Calculated properties

With BSE on r²SCAN, we obtain for IrV3O9 (space group C2/c) an O K-edge XLD of 1.75 Mb and a Bethe-Salpeter exciton binding energy Eb of the first O 1s absorption peak of -0.4 eV.